Simulation summary

compound	space group	system	method	remark	result
MgGa2GeN4	#25	neutral antisite magnesium on the germanium sublattice, 32 atoms/cell	GGA-PBEsol	-	average outward relaxation of the first-neighbor shell around the defect 0.139 Å; maximum change in position of a host atom 0.168 Å
CsAg3S2	#12	-	PBE+D4	doubtful: it includes the strain energy of another functional's geometry	enthalpy of formation -0.43 eV per atom
Ga2AlP3	P3m1	(11-20) surface, 3.8 Å film	PBE+D3	-	CBM depth below vacuum 3.76 eV
Nb2WMo2	#12	-	DFT-LDA	-	average DOS within approximately ±0.2 eV of the Fermi level 0.521 states/eV per atom
Fe7Co4Ni3	#123	-	GGA-PBE	-	enthalpy of formation -0.01 eV per atom
MgBi2O6	#136	(100) surface, d_slab = 4.9 Å	GGA-PBEsol	-	γ_surf 1.05 J m-2
Sn4S5Se3	Pm	-	PBE+D3(BJ)+SOC	doubtful	conduction-band effective mass 0.34 m0
HfO2	Pca21	Nb substituting for Hf, 1 in 8	GGA-PBE	-	net spin magnetization integrated over the cell 1 Bohr magnetons; largest local spin magnetic moment μ_spin 0.780 Bohr magnetons
Ag3In2BiO6	#12	(010) surface, d_slab = 10.2 Å	vdW-DF-cx	-	CBM depth below vacuum 3.49 eV
MgZnSSe	#156	(11-20) surface, d_slab = 8.1 Å	PBEsol+D3(BJ)	-	computed minimum direct energy gap 2.523 eV
RhAsI	P3m1	Se substituting for As, 1 in 9	PBE+D3(BJ)	-	average DOS within approximately ±0.4 eV of the Fermi level 0.421 states/eV per atom
NbSSe	#186	ultrathin sheet, number of layers: 1	PBE+D3(BJ)	-	average DOS within approximately ±0.2 eV of the Fermi level 0.906 states/eV per atom
Al8Se7S	P3m1	As substituting for Se (site 4 of 7), 1 in 28	MACE-MPA-0+D3(BJ) (machine-learned potential)	-	energy of substitution 1.65 eV
In4TeSeS2	#6	ultrathin sheet, 2 monolayers	HSE06@PBE	doubtful	E_vac − E_VBM 5.83 eV
CuAu-ordered Ga2PAs	P-4m2	N substituting for P, 12.5% N	GGA-PBEsol	-	lattice constant a 3.878 Å; c-axis lattice parameter 5.492 Å; average nearest-neighbor distance at the 4-coordinate dopant site 2.042 Å; relative variation of the volume per atom -3.282 %
L12 Ag3Au	Pm-3m	-	GGA-PBEsol	-	atomic volume 16.7 Å3/atom